First-principles data

Formula, Symmetry, System, Theory, Result
AlB2-type lutetium diboride, -, -0.5% isotropic strain within the (0001) plane, AM05, D(E) averaged from about 0.2 eV below to about 0.2 eV above EF 0.298 states/eV per atom; average band velocity magnitude at EF 6.883 10⁵ m/s
ordered Ta0.5Nb0.5Ru, P4/mmm, -1.6% isotropic strain within the (001) plane, optB88-vdW, D(E) averaged from about 0.2 eV below to about 0.2 eV above EF 0.846 states/eV per atom; average band velocity magnitude at EF 4.080 10⁵ m/s; average in-plane stress (tensile positive) -4.820 GPa
Sn7C, Amm2, -, r²SCAN, D(E) averaged from about 0.2 eV below to about 0.2 eV above EF 0.260 states/eV per atom
ordered CoNiGe0.5Si1.5, Pm, +2% uniaxial deformation along [001], PBEsol, D(E) averaged from about 0.2 eV below to about 0.2 eV above EF 0.349 states/eV per atom; strain energy per atom 2.467 meV/atom; uniaxial stress (tension positive) 3.274 GPa
ordered HgSnSe0.5Te1.5, P4/mmm, -, r²SCAN, D(E) averaged from about 0.2 eV below to about 0.2 eV above EF 0.349 states/eV per atom
HfZrTi2NbN5, Imm2, -1% uniaxial deformation along [010], r²SCAN, D(E) averaged from about 0.2 eV below to about 0.2 eV above EF 0.404 states/eV per atom; strain energy per atom 2.094 meV/atom; uniaxial stress (tension positive) -5.995 GPa
hcp Ir, P63/mmc, -, TPSS, D(E) averaged from about 0.2 eV below to about 0.2 eV above EF 1.187 states/eV per atom
Ta3W3N4, P4mm, -, r2SCAN+rVV10, D(E) averaged from about 0.2 eV below to about 0.2 eV above EF 0.271 states/eV per atom